First-principles data

When H3PO4 attack on a Si(OSiH3)(OH)2-OSiH3 cluster representing SiO2 with Si–O bond rupture in aqueous medium (associative pathway, 4 additional explicit waters, etchant concentration 1 mol/L) is calculated with LC-ωPBE-D3(BJ)/SMD//B3LYP-D4 (remark: this method missed its lab check), the Gibbs energy of the reactant complex relative to the separated reactants (25 °C) is 16.1 kJ/mol, the Gibbs energy of the first transition state relative to the separated reactants (Si-O forms, 25 °C) is 53.6 kJ/mol, the Gibbs energy of the first intermediate relative to the separated reactants (adduct, 25 °C) is 48.0 kJ/mol, the Gibbs energy of the second intermediate relative to the separated reactants (adduct, 25 °C) is 64.5 kJ/mol and the Gibbs energy of the product complex relative to the separated reactants (25 °C) is 28.3 kJ/mol.
When F⁻ attack on a TiF3-OTi(OH)3 cluster representing TiO2 with Ti–O bond rupture in aqueous medium (3 additional explicit H₂O, etchant at 1 mol L⁻¹, path starting with binding of the new group at the metal center) is calculated with r²SCAN-D4/SMD//B3LYP-D4 (remark: this method missed its lab check; includes the metal's uptake of water; the metal may hold too few waters; forms with a further bridge, which can be much lower, were left out), the Gibbs energy of the reactant complex relative to the separated reactants (25 °C) is -48.5 kJ/mol and the Gibbs energy of the first transition state relative to the separated reactants (Ti-F forms and H transfer, 25 °C) is -27.7 kJ/mol.